{"compound": "Cu2Al2Te3Se", "space_group": "C2", "method": "r2SCAN", "r2SCAN electronic dielectric constant": 8.25}
{"compound": "Ba2CuO2Cl", "space_group": "No. 166", "method": "r2SCAN", "r2SCAN electronic dielectric constant": 3.50}
{"compound": "karrooite (MgTi2O5)", "space_group": "No. 63", "method": "r2SCAN", "r2SCAN electronic dielectric constant": 4.70}
{"compound": "calcite-type AlBO3", "method": "r2SCAN", "r2SCAN electronic dielectric constant": 3.04}
{"compound": "PrAsO3", "space_group": "P21/m", "method": "r2SCAN", "r2SCAN electronic dielectric constant": 4.57}
{"compound": "Si2BAs", "space_group": "No. 122", "method": "r2SCAN", "r2SCAN electronic dielectric constant": 11.04}
{"compound": "ordered Mg0.75Cd0.25S", "space_group": "No. 115", "method": "r2SCAN", "r2SCAN electronic dielectric constant": 4.13}
{"compound": "Cd2SeS", "space_group": "P3m1", "method": "r2SCAN", "r2SCAN electronic dielectric constant": 5.90}
{"compound": "YCuW2O8", "space_group": "No. 13", "method": "r2SCAN", "r2SCAN electronic dielectric constant": 6.10}
{"compound": "TlCdHfF7", "space_group": "No. 63", "method": "r2SCAN", "r2SCAN electronic dielectric constant": 2.55}
{"compound": "chalcopyrite AgAlS2", "method": "r2SCAN", "r2SCAN electronic dielectric constant": 5.29}
{"compound": "MgGa2SiN4", "space_group": "No. 121", "method": "r2SCAN", "r2SCAN electronic dielectric constant": 4.79}
{"compound": "Rb2ZnGeTe4", "space_group": "No. 121", "method": "r2SCAN", "r2SCAN electronic dielectric constant": 6.23}
{"compound": "Ga2Ge2O7", "space_group": "No. 14", "method": "r2SCAN", "r2SCAN electronic dielectric constant": 3.37}
{"compound": "CaBi4O8", "space_group": "No. 2", "method": "r2SCAN", "r2SCAN electronic dielectric constant": 5.88}
{"compound": "BN", "space_group": "Fmm2", "measured": "BN (phase not stated): electronic permittivity 4.5", "method": "r2SCAN", "r2SCAN electronic dielectric constant": 3.81}
{"compound": "ordered CdSe0.75S0.25", "space_group": "No. 31", "method": "r2SCAN", "r2SCAN electronic dielectric constant": 6.12}
{"compound": "Ag16TiSi7S24", "space_group": "No. 1", "method": "r2SCAN", "r2SCAN electronic dielectric constant": 6.00}
{"compound": "AlNbO4", "space_group": "No. 109", "method": "r2SCAN", "r2SCAN electronic dielectric constant": 4.77}
{"compound": "Ca2CuZn2P3", "space_group": "No. 194", "method": "r2SCAN", "r2SCAN electronic dielectric constant": 10.30}
{"compound": "ordered Hg0.25Zn0.75Te", "space_group": "No. 31", "method": "r2SCAN", "r2SCAN electronic dielectric constant": 8.55}
{"compound": "CaGa2S4", "space_group": "No. 66", "method": "r2SCAN", "r2SCAN electronic dielectric constant": 5.25}
{"compound": "Ga2SiS", "space_group": "I-42d", "method": "r2SCAN", "r2SCAN electronic dielectric constant": 10.18}
{"compound": "Ba5Ge2N6", "space_group": "No. 15", "method": "r2SCAN", "r2SCAN electronic dielectric constant": 5.98}